First-principles data

Crystal  Method  Remark  Result  experimental value
fcc Pt(110) on top of cubic CdTe(110)  r2SCAN+rVV10 with HSE06 band edges  this method failed a lab check: a barrier's change between two metals on one substrate  n-type Schottky barrier 0.326 eV; p-type Schottky barrier 0.965 eV  Pt on CdTe: Schottky barrier for electrons 0.76 eV (300 K), Schottky barrier for holes 1.03 eV
NbS₂/monolayer PdSe₂  r2SCAN+rVV10 with HSE06 band edges  this method failed a lab check: a barrier's change between two contacts, against spectra  n-type Schottky barrier 1.78 eV; p-type Schottky barrier 0.462 eV  -
antiperovskite Ti₃InN(100) on top of cubic MgAl₂O₄(100)  r2SCAN+rVV10 with HSE06 band edges  this method failed a lab check: a barrier's change between two metals on one substrate  n-type Schottky barrier 3.81 eV; p-type Schottky barrier 3.46 eV  -
Zr in contact with Ga₂AsP(001)  r2SCAN with HSE06 band edges  this method failed a lab check: a barrier's change between two contacts on one III–V crystal; this method failed a lab check: a barrier's change between two nitrides or other such compounds on Si or Ge  n-type Schottky barrier 0.663 eV; p-type Schottky barrier 1.14 eV  -
La in contact with AlAs(110)  r2SCAN with HSE06 band edges  this method failed a lab check: a barrier's change between two contacts on one III–V crystal; this method failed a lab check: a barrier's change between two nitrides or other such compounds on Si or Ge  n-type Schottky barrier 0.620 eV; p-type Schottky barrier 1.37 eV  -
fcc Ag(110) on top of cubic BP(110), coincidence cell 2  r2SCAN+rVV10 with HSE06 band edges  this method failed a lab check: a barrier's change between two metals on one substrate  n-type Schottky barrier 1.21 eV; p-type Schottky barrier 0.742 eV  -
fcc Au(111) on top of perovskite YCrO₃(100)  r2SCAN+rVV10 with HSE06 band edges  this method failed a lab check: a barrier's change between two metals on one substrate  n-type Schottky barrier 2.40 eV; p-type Schottky barrier 2.03 eV  -
orthorhombic W₂C(010) on top of orthorhombic Sr₂Si(100)  r2SCAN+rVV10 with HSE06 band edges  this method failed a lab check: a barrier's change between two metals on one substrate  n-type Schottky barrier 0.209 eV; p-type Schottky barrier 0.583 eV  -
Pt(111)/Sc₂O₃(110) interface  r2SCAN+rVV10 with HSE06 band edges  -  n-type Schottky barrier 3.10 eV  -
tetragonal Ta₃B₂(111) on top of rhombohedral InSe(0001)  r2SCAN+rVV10 with HSE06 band edges  this method failed a lab check: a barrier's change between two metals on one substrate  n-type Schottky barrier 0.617 eV; p-type Schottky barrier 0.507 eV  -
P63/mmc Nb2GaC(0001) on R-3m NaErS2(10-14)  r2SCAN+rVV10 with HSE06 band edges  this method failed a lab check: a barrier's change between two metals on one substrate; 4f levels left out  n-type Schottky barrier 0.295 eV; p-type Schottky barrier 2.84 eV  -
bcc Nb(100) on top of cubic BeSe(100)  r2SCAN+rVV10 with HSE06 band edges  this method failed a lab check: a barrier's change between two metals on one substrate  n-type Schottky barrier 1.07 eV; p-type Schottky barrier 2.26 eV  -